According to HSEsol, NbRuP(001) in No. 62 (slab thickness = 7.1 Å) (remark: doubtful: it includes the strain energy of another functional's geometry) has a surface energy per unit area of 3.2 J/m².
At the DFT-r2SCAN level, TiWMoAl in No. 216 shows an electronic DOS in a window of about ±0.4 eV centered on the Fermi energy of 0.860 states/eV per atom.
At the DFT-PBEsol level, a neutral C interstitial in Hf3PtCu2Zn3 in P31m (27-atom cell) shows an electronic DOS in a window of about ±0.4 eV centered on the Fermi energy of 0.596 states/eV per atom.
According to rev-vdW-DF2, Pt₃Ag₂ in No. 166 has an electronic DOS in a window of about ±0.2 eV centered on the Fermi energy of 0.852 states/eV per atom.
According to DFT-r2SCAN, BaY₂S₃(101̄0) in No. 164 (slab thickness = 13.8 Å) has an average nearest-neighbour interatomic distance of 2.746 Å, a separation of the film's two opposite outermost atomic planes of 12.62 Å and a shortest interatomic distance of 2.556 Å.
At the DFT-PBEsol level, the (110) surface of MoNi2Al in P4/mmm (3.8 Å film) shows a WF of 4.5 eV.
At the HSE06+D3 level, HfPt₂S₆ in No. 148 shows an a-axis lattice constant of 6.030 Å, a cell parameter along the c axis of 17.66 Å, a density of 6.819 g/cm3, an average nearest-neighbour interatomic distance of 2.402 Å and an average layer spacing d_avg of 5.886 Å.
According to r2SCAN+SOC, BaMgAg₂In(100) in No. 119 (slab thickness = 4.5 Å) (remark: doubtful: it includes the strain energy of another functional's geometry) has a surface energy per unit area of 0.7 J/m².
At the DFT-PBEsol level, Y₃AgZn₂(101) in No. 123 (slab thickness = 6.7 Å) shows an electronic DOS in a window of about ±0.2 eV centered on the Fermi energy of 1.204 states/eV per atom.
According to DFT-r2SCAN, MnPt₃Sb₈ in No. 148 (remark: not the ground state) has a magnetic moment of 0.2 μB/atom.
According to r2SCAN+SOC, Y₄PdZn₂Al(101̄0) in No. 166 (slab thickness = 7.2 Å) has an electronic DOS in a window of about ±0.2 eV centered on the Fermi energy of 0.826 states/eV per atom.
At the WC level, MoAl in P4/nmm shows an electronic DOS in a window of about ±0.2 eV centered on the Fermi energy of 0.476 states/eV per atom and a mean magnitude of the group velocity on the Fermi surface of 4.277 10⁵ m/s.
According to PET-OMat-S (machine-learned potential), a tellurium atom occupying a selenium lattice site (3-fold site) in Mo₃Se₄ in No. 148 (1 out of 16) has a substitution energy E_sub of 0.5 eV.
At the rVV10 level, Pb substituting for Si (4-fold site) in La2Au4GaSi3 in P-4m2 (1 in 12) (remark: doubtful: it includes the strain energy of another functional's geometry) shows a substitution energy E_sub of 0.4 eV.
According to rVV10, an atomically thin sheet of SrH₂S₂ in No. 164 (4L) has an orientationally averaged effective hole mass (harmonic average) of 0.756 mₑ.
At the DFT-HSE06 level, Zr₈NO₂(101̄0) in No. 164 (slab thickness = 17.5 Å) shows a WF of 3.2 eV.
At the DFT-HSE06 level, a germanium atom occupying a silicon lattice site in SrAl₃Si in No. 107 (1 out of 5) shows an electronic DOS in a window of about ±0.4 eV centered on the Fermi energy of 0.332 states/eV per atom.
At the DFT-r2SCAN level, neutral selenium on the germanium site in Y₄GeSnSe₂ in No. 119 (vs. pure elements, 32 atoms/cell) shows a defect formation energy of -2.3 eV.
At the BLYP level, AgHg₃SbO₆ in No. 167 (remark: doubtful: it includes the strain energy of another functional's geometry) shows a formation enthalpy of -0.5 eV/atom.
According to rVV10, LaPtI in No. 164 has an average electron effective mass of 1.13 mₑ.
According to DFT-HSE06, a bismuth atom occupying an antimony lattice site (site 2 of 2) in Ga₃PAsSb in No. 8 (12.5% Bi doping) has a calculated largest gap near E_F of 0.299 eV and a calculated E_LUMO − E_HOMO of 0.299 eV.
At the DFT-PBEsol level, CrFe₂Ni₉ in No. 123 shows an electronic DOS in a window of about ±0.4 eV centered on the Fermi energy of 1.023 states/eV per atom, an electron spin polarization in an energy window around E_F of -11.95 % and a highest spin magnetic moment among all atomic sites of 2.942 Bohr magnetons.
According to DFT-HSE06, Ba₃LaO₄(010) in No. 12 (slab thickness = 3.8 Å) has a calculated energy band gap of 0.0 eV.
According to PET-OMAD-S (machine-learned potential), neutral yttrium on the magnesium site in MgLa₂YO in No. 123 (vs. pure elements, 40 atoms/cell) has a defect formation energy of 0.3 eV.